Calculated properties

compound & case & functional & remark & Br 3d5/2 binding energy shift relative to Br bonded to Ti in gas-phase TiBr$_4$ (work function of the adsorbate-free surface added) [eV] \\
\hline
clean Rh(111) & Br atom (bonded to Ti, and to 3 Rh of the surface) of intact adsorbed TiBr4, at a coverage of 1.01/nm² & RPBE ΔSCF on r²SCAN+rVV10 geometries & not checked against measurements; partly dissociated, with a bond stretched by over 18% & -1.94 \\
clean Si-Co-Si trilayer-terminated CoSi$_2$(111) & Br atom (in Br3Ti; bonded to Ti) of reacted TiBr4 (split into Br3Ti (on Co and Si) and Br (on Co and Si)), at a coverage of 0.91/nm² & PBEsol ΔSCF on r²SCAN+rVV10 geometries & not checked against measurements; other products may be lower & -2.66 \\